DFT results

Task: estimate the PBEsol result for a (001)-oriented NpS2 surface (P4/nmm) (7.5 Å slab).
Answer: E_surf 0.61 J m-2

Task: estimate the PBEsol result for a (010)-oriented NiCu2Al2 surface (Cm) (3.5 Å slab).
Answer: E_surf 1.83 J m-2

Task: estimate the LDA result for the (11-20) surface of ZnCN2 (R-3m) (9.7 Å film) (remark: doubtful: it includes the strain energy of another functional's geometry).
Answer: E_surf 0.78 J m-2

Task: estimate the PET-OMat-S (machine-learned potential) result for the (010) surface of Ga2AlBAs4 (Cm) (5.7 Å film).
Answer: E_surf 0.60 J m-2